Nb₃Ru (Pm3̄n, #223), Ta-for-Nb substitution, 1 in 24
functional: optB88-vdW
remark: doubtful: it includes the strain energy of another functional's geometry
energy of substitution: -0.10 eV

Zn₂Si₂As₃Sb (C2, #5), Ge-for-Sb substitution, 1 in 4
functional: DSH
remark: doubtful
total spin magnetic moment of the cell: 0.500 μB
largest atomic spin magnetic moment: 0.030 μB

Ca₃Pd₂ (P4/mbm, #127), neutral missing Ca atom (4-fold site), 30-atom cell, Pd-rich
functional: r2SCAN+D3(BJ)-ATM
ΔE_f: 0.58 eV

Al2InGa3PAs5 (R3)
functional: PBEsol
lowest photon energy hν with α ≥ 10 μm⁻¹: 2.018 eV
optical reflectance for 589 nm light: 38.39 %
refractive index at 589 nm: 4.177
extinction coefficient κ (λ = 589 nm): 0.564
refractive index at 193 nm: 1.068
extinction coefficient κ (λ = 193 nm): 2.564

RuCu₃Al₈ (C222, #21)
functional: r2SCAN
DOS near E_F (about ±0.4 eV): 0.373 states/eV per atom

PtNb₂S₄Se₂ (C2/m, #12), 2D slab, 1 layer
functional: LDA
vacuum work function: 5.51 eV

Ta3W2Mo (Cmmm), neutral W vacancy (site 3 of 3), 36-atom cell, from the pure elements
functional: HSE06
remark: doubtful: it includes the strain energy of another functional's geometry
ΔE_f: 3.47 eV

Mg₅Zn (R32, #155)
functional: OFR2
remark: doubtful
DOS near E_F (about ±0.4 eV): 0.331 states/eV per atom

Rb₃PdF₅ (P4/mbm, #127), Cl-for-F substitution (next to 4 Rb), 1 in 20
functional: HSE06
theoretical maximum gap around the Fermi energy: 4.554 eV
theoretical energy of the lowest unoccupied state relative to the highest occupied state: 4.554 eV

SmSeO₃Cl (Pnma, #62)
functional: PBEsol
atomic volume: 19.1 A^3/atom

V₄AuC₂S (P6̄m2, #187)
functional: r2SCAN
lattice constant a: 3.042 Å
c-axis length: 11.79 Å
volumetric mass density: 8.031 g cm⁻³
average nearest-neighbor distance: 2.171 Å
closest atom–atom distance: 2.002 Å

Au5Sn (R32), Rh substituting for Sn, 25% Rh
functional: r2SCAN+SOC
DOS near E_F (about ±0.4 eV): 0.376 states/eV per atom